| Formula | System | Functional | Remark | Bader charge of the reacting C atom at the transition state [e] | Bader charge of the reacting H atom at the transition state [e] |
|---|---|---|---|---|---|
| bare Ru(0001) | reaction Ru(dmpd)2 → C14H21Ru* + H* (by C-H scission; Ru(dmpd)2 = bis(2,4-dimethylpentadienyl)ruthenium) at a full inhibitor layer of (dimethylamino)trimethylsilane (bound by SiMe3(NMe2) → SiC5H14N* + ½ H2; 1.9 per nm²), 1.57 nm² cell | r2SCAN+rVV10 | an unconfirmed saddle; the inhibitors move aside, over an unknown barrier | -0.33 | -0.04 |